Computed values

When ZnSr₂BaO₄ (space group No. 63) is calculated with r²SCAN shifted to the HSE06 gap, the direct-transition absorption onset at α = 1 × 10⁴ cm⁻¹ is 4.40 eV, the calculated E_onset − Eg is 0.06 eV, the direct-transition absorption onset at α = 10 × 10⁴ cm⁻¹ is 5.07 eV, the coefficient of direct absorption for 589 nm light is 0.00 per μm and the ideal PCE at 0.5 μm absorber thickness (direct transitions only) is 0.0 %.